Computed values

crystal & system & theory & result \\
\hline
HfO2:(Ta,N) in the polar Pca2₁ phase, 6.25% cation-site Ta and 3.12% anion-site N & zero external stress, random alloy modelled by one Hf30Ta2O62N2 SQS & r2SCAN+rVV10 & mean BEC of Ta 6.10 e; mean BEC of Hf 5.22 e; mean BEC of O -2.62 e; mean BEC of N -3.21 e \\
tetragonal (P42/nmc) ZrO2 with Ta on 6.25% of the cation sites and N on 3.12% of the anion sites & stress-free, one quasi-random Zr30Ta2O62N2 cell & r2SCAN+rVV10 & mean BEC of Ta 5.94 e; mean BEC of Zr 5.46 e; mean BEC of O -2.73 e; mean BEC of N -3.20 e \\
monoclinic (P21/c) HfO2 with Ta on 3.12% of cation sites and N on 1.56% of anion sites & zero external stress, random alloy modelled by one Hf31TaO63N SQS & r2SCAN+rVV10 & mean BEC of Ta 5.94 e; mean BEC of Hf 5.15 e; mean BEC of O -2.58 e; mean BEC of N -3.16 e \\